We ran HSE06-D3(BJ) on the band of the bend of OH bonded to Si (the highest in wavenumber of 4 such; one mode per cell) on a-SiO<sub>2</sub> with 4.1 surface OH sites per nm² (in-plane cell area of 1.5 nm²) (remark: such values missed their lab check in r2SCAN+rVV10; one small patch, and a learned potential made the glass) and found that its ν̃_harm is 1153 1/cm.
When the band of the bend of SiH bonded to Ge (mixed with the bend of H bonded to two Si; one mode per cell) at the reacting site after the step SiH2Cl* → SiH* + HCl(g) (at two bonded surface atoms (Ge-SiH2Cl and Ge-H)) on otherwise H-terminated Si(110) (in-plane cell area of 1.3 nm²) is calculated with rev-vdW-DF2 (remark: the product may have lower forms), the ν̃_harm is 597 1/cm.